Calculated properties

AcAl4 (space group I4/mmm), interstitial H; r2SCAN; binding energy of a single interstitial H atom: -0.42 eV; volume change on inserting one H atom: 4.3 Å3; change in total cell magnetisation on addition of one hydrogen atom: 0.00 μ_B
rhombohedral GdMg2Ni9 (space group R-3m), interstitial H atom (H_i); r2SCAN; binding energy of a single interstitial H atom: 0.07 eV; volume change on inserting one H atom: 3.4 Å3; change in total cell magnetisation on addition of one hydrogen atom: 0.54 μ_B
AlB2-type DyGa2, interstitial H atom (H_i); r2SCAN (remark: 4f moments left out); binding energy of a single interstitial H atom: 0.11 eV; volume change on inserting one H atom: 0.0 Å3; change in total cell magnetisation on addition of one hydrogen atom: 0.00 μ_B
tetragonal WRe2AlSi (space group I4mm), interstitial H atom (H_i); r2SCAN; binding energy of a single interstitial H atom: -1.06 eV; volume change on inserting one H atom: 2.5 Å3; change in total cell magnetisation on addition of one hydrogen atom: 0.00 μ_B
tetragonal Y5Pd2Sb (space group I4/mcm), interstitial H atom (H_i); r2SCAN; binding energy of a single interstitial H atom: 1.07 eV; volume change on inserting one H atom: 0.7 Å3; change in total cell magnetisation on addition of one hydrogen atom: 0.00 μ_B
monoclinic Ba2Pd6Sb (space group C2/m), interstitial H atom (H_i); r2SCAN; binding energy of a single interstitial H atom: 0.60 eV; volume change on inserting one H atom: 4.6 Å3; change in total cell magnetisation on addition of one hydrogen atom: 0.00 μ_B
rhombohedral Tb2PtAl6Si4 (space group R-3m), interstitial H atom (H_i); r2SCAN (remark: 4f moments left out); binding energy of a single interstitial H atom: -0.63 eV; volume change on inserting one H atom: 3.0 Å3; change in total cell magnetisation on addition of one hydrogen atom: 0.00 μ_B
LuPt2Si2 (space group C2/m), interstitial H; r2SCAN; binding energy of a single interstitial H atom: -0.65 eV; volume change on inserting one H atom: 2.2 Å3; change in total cell magnetisation on addition of one hydrogen atom: 0.00 μ_B